{"formula": "Fm-3m Rh(111) on Cmcm BaZnOS(010)", "xc": "r²SCAN+rVV10", "remark": "this method failed a lab check: work of separation", "W_sep [J/m2]": 1.62}
{"formula": "Ni(111) bonded to Zr-terminated orthorhombic perovskite-type SrZrO3(101)", "xc": "r²SCAN+rVV10", "remark": "this method failed a lab check: a work of adhesion's change between two substrates", "W_sep [J/m2]": 1.54, "metal–substrate work of adhesion W_a (not exceeding 2σ_metal) [J/m2]": 1.54, "equilibrium contact angle [°]": 112}
{"formula": "Ta2GaC(0001)/YPt3(111) interface", "xc": "r²SCAN+rVV10", "W_sep [J/m2]": 4.68, "shortest film–substrate distance [angstrom]": 2.54, "work function of the film minus that of the substrate [eV]": 0.59}
{"formula": "Pt2Si(112)/BiFeO3(11-20) interface", "xc": "r²SCAN+rVV10", "shortest film–substrate distance [angstrom]": 1.69, "interfacial dipole energy [eV]": 0.58}
{"formula": "substitutional In on Ge or Si sites at the Ge/Si0.25Ge0.75(001) interface", "case": "1.59×10¹⁴/cm²", "xc": "hybrid DFT (HSE06)", "remark": "the alloy is an ordered stand-in", "ΔE (substituting for Si in bulk Si0.25Ge0.75, relative to the main interface site) [eV]": 0.11, "relative energy E_rel on a lattice site in the 1st atomic plane of Ge (main interface site taken as zero) [eV]": 0.02, "energy at the substitutional site in the second Ge atomic layer relative to the main interface site [eV]": 0.00, "substitutional impurity energy in the bulk of the germanium, referenced to the principal interfacial site [eV]": -0.02}
{"formula": "PdCoO2(0001)/CdAs2(110) interface", "xc": "r²SCAN+rVV10", "remark": "this method failed a lab check: work of separation", "W_sep [J/m2]": 3.25}
{"formula": "Y3Hf on amorphous Al2O3", "xc": "r²SCAN with HSE06 band edges", "remark": "a learned potential made the glass; doubtful", "p-type barrier height [eV]": 4.992}
{"formula": "TiSi2(010) [Cmcm] contact on TeO2(100)", "xc": "r²SCAN+rVV10 with HSE06 band edges", "remark": "this method failed a lab check: a barrier's change between two metals on one substrate", "n-type barrier height [eV]": 1.46, "p-type barrier height [eV]": 2.67}